{"compound": "Pb2TeI2", "space_group": "P3m1", "system": "carriers: electrons", "method": "PBEsol, with HSE06's band energies", "mobility of electrons along the most favourable axis, calculated with full matrix elements [cm² V⁻¹ s⁻¹]": 270, "in-plane electron mobility (ab plane) [cm² V⁻¹ s⁻¹]": 270, "electron mobility μn parallel to c (tetragonal, trigonal or hexagonal symmetry) [cm² V⁻¹ s⁻¹]": 1, "μ(m*_DOS/m0)^(3/2) for electrons [cm² V⁻¹ s⁻¹]": 32, "τm (electrons) [fs]": 17, "magnitude of the Seebeck coefficient at an electron concentration of 10¹⁸ cm⁻³ in that model [μV K⁻¹]": 330}